Calculated properties

Crystal & System & Theory & Remark & Minimum bond distance r$_{min}$(W–W) [Å] & Longest W–W bond length [Å] & W–N(ads) bond length [Å] \\
\hline
bare W(110) & surface W atom (bonded to 10 W, and to N of the adsorbate; level with the adsorbate-free surface's top heavy atom; one of 3 alike) beside the adsorbed product of the step NMe2* → NMe* + CH3* (earlier: NMe2 is adsorbed alone), coverage 0.88 per nm² & r²SCAN+rVV10 & the product may have lower forms & 2.71 & 3.16 & 2.11 \\